Calculated properties

formula, space group, system, method, remark, result, measured
titanium disulfide, I4_1/amd, "Sr_Ti defect, 1 out of 8", HSE, -, computed widest gap in the density of states around E_F 0.506 eV; computed gap between the highest occupied and lowest unoccupied levels 0.000 eV; maximum atom-resolved spin moment 0.000 Bohr magnetons, "undoped TiS2 (P-3m1): band gap = 0.2 eV (approximate, degenerate semiconductor)"
KAl2NbO6, C2/c, -, HISS+SOC, -, "computed direct gap E_g,dir 6.636 eV", -
Cd7Se6Te, R3m, "neutral Cd vacancy (site 7 of 7), 42-atom cell", r²SCAN, -, mean radial shift ⟨Δr⟩ of the defect's first neighbours (negative if inward) -0.152 Å; max. displacement of host atoms 0.220 Å, -
TiPdNiSn, F-43m, "(110) surface, 6.6 Å film", r²SCAN+rVV10, -, work function φ 4.54 eV, -
CaAuAl, P31m, -, GGA-PBEsol, -, average DOS within approximately ±0.4 eV of the Fermi level 0.536 states/eV per atom, -
Ta2BSe2, R-3m, "ultrathin sheet, layer count 2", HISS, -, computed energy gap 0.00 eV, -
SrCuGa2Al, I-4m2, "Au_Cu defect, 1 out of 5", GGA-PBEsol, -, ΔE_sub -0.81 eV, -
(010)-oriented Sr2N2Cl surface, C2/c, d_slab = 6.1 Å, DFT-LDA, -, work function φ 1.43 eV, -
(010)-oriented Ga2PAs surface, P2_1/m, d_slab = 17.6 Å, HSE12, -, computed energy gap 1.38 eV, "bulk GaP0.5As0.5 (alloy, F-43m): band gap = 2.05 eV"
MgSc14Hf, P4/mmm, "neutral Sc_i defect, 32 atoms per supercell", HISS, -, average DOS within approximately ±0.4 eV of the Fermi level 0.950 states/eV per atom, -
YCo2SiP, I4mm, -, GGA-PBEsol, -, lattice parameter a 3.792 Å; length of lattice vector c 9.519 Å, -
germanium disulfide, I-42d, -, HSE, -, lattice parameter a 5.732 Å; length of lattice vector c 9.013 Å, "a = 5.48, c = 9.14 Å (II)"
rubidium chloride, R3m, "S_Cl defect (site 2 of 2), 7.14% S-doped", r²SCAN, -, lattice parameter a 4.596 Å; length of lattice vector c 23.86 Å; mean dopant–neighbour distance over the 6 closest atoms 3.362 Å; change in cell volume per atom 0.756 %, -
IrCo2, P-6m2, "(11-20) surface, 3.9 Å film", HSE, not the ground state, computed energy gap 0.00 eV, -
NaAgIn2Te4, I-4, "Zn_Ag defect, 1 out of 4", PET-OMAD-S (machine-learned potential), -, ΔE_sub -0.27 eV, -
Y2ScZr3N6, C2/m, "(010) surface, 4.9 Å film", GGA-PBEsol, -, work function φ 2.76 eV, -